Computed values

| Formula | System | Method | Remark | Arrhenius activation energy of the reaction from the adsorbed state (250 °C) [eV] | Log10 of the prefactor of the reaction from the adsorbed state in s⁻¹ (250 °C) | Log10 of the rate constant of the reaction from the adsorbed state in s⁻¹ (250 °C) | Log10 of the reaction probability per collision (250 °C) |
|---|---|---|---|---|---|---|---|
| bare W(110) | reaction Hf(NMe2)4 → C8H23HfN4* + H* (by C-H scission; Hf(NMe2)4 = tetrakis(dimethylamido)hafnium) at a full inhibitor layer of 1-hexyne (bound by BuCCH → C6H9* + ½ H2; 5.4 per nm²), 1.48 nm² cell, gas at 10 Pa | transition-state theory on r2SCAN+rVV10 | not checked against measurements; from a constrained structure, not a true saddle; with estimated vibrations | 4.49 | 8.5 | -34.7 | -48.5 |